Simulation summary

formula, symmetry, functional, remark, result
monoclinic Zn5Ga4Al2, "C2/m, no. 12", DFT-r2SCAN, -, bulk modulus 73 GPa
triclinic Na3LiRuO5, "P-1, no. 2", DFT-HSE06, -, calculated least direct gap 1.55 eV
triclinic K5Ti2F12, "P1, no. 1", r2SCAN+U, -, volume 18 Å³ per atom
rhombohedral ThPa4O10, "R-3m, no. 166", DFT-HSE06, -, calculated least direct gap 1.60 eV
triclinic Ca2PbCuF8, "P-1, no. 2", DFT-r2SCAN, -, net magnetic moment 0.1 μB per atom
hexagonal Cs3Mo2O6F3, "P63/mmc, no. 194", r2SCAN shifted to the HSE06 gap, -, refractive index at 589 nm (across c) 1.87; refractive index at 589 nm (along c) 1.65
tetragonal AcOBr, "P4/nmm, no. 129", DFT-HSE06, -, calculated least direct gap 5.46 eV; calculated band gap with spin-orbit coupling 5.24 eV; calculated least direct gap with spin-orbit coupling 5.24 eV
Ac3MnGa2O9, C2/m, r2SCAN+U, -, "electrons per atom (filled shells, Mn 3d) 4.9; band centre from the valence band top (filled shells, Mn 3d) -4.27 eV; electrons per atom (filled shells, Ga 4s) 0.4; band centre from the valence band top (filled shells, Ga 4s) -7.54 eV; electrons per atom (filled shells, Ga 4p) 0.7; band centre from the valence band top (filled shells, Ga 4p) -5.39 eV"
orthorhombic TaRu3, "Pnma, no. 62", DFT-r2SCAN, -, interband ε2 (3 eV) 28; interband ε2 (5 eV) 13
trigonal LiTlMnCl6, "P312, no. 149", DFT-HSE06, -, sizes of the largest moments within atomic spheres (Mn) 4.46 μB
trigonal PtRh2Te6, "P-31m, no. 162", r2SCAN+rVV10, -, formation energy -0.5 eV per atom
Ba7Ir12B12, R-3m, DFT-r2SCAN, "metallic, and in good metals electrons carry most of the heat", bulk over shear modulus 2.51; longitudinal sound speed 4.23 km/s; transverse sound speed 2.16 km/s; mean sound speed 2.42 km/s; Debye temperature 273 K; minimum lattice thermal conductivity 0.68 W/(m K)
CdIn4As4S, R3m, GW (G0W0@HSE06), -, calculated band gap 0.6 eV
hexagonal La5FePb3, "P63/mcm, no. 193", DFT-r2SCAN, -, site moments (Fe) 2.50 μB; site moments (Pb) 0.09 μB
hexagonal FeCoP, "P-62m, no. 189", DFT-r2SCAN, -, states at the Fermi level 0.46 per eV per atom
tetragonal SrZnGa3, "I-4m2, no. 119", DFT-r2SCAN, -, shear modulus 39.6 GPa; Young's modulus 97.2 GPa; Poisson ratio 0.23; density 5.90 g/cm³; hydrostatic bulk modulus 59.2 GPa; universal anisotropy index 0.06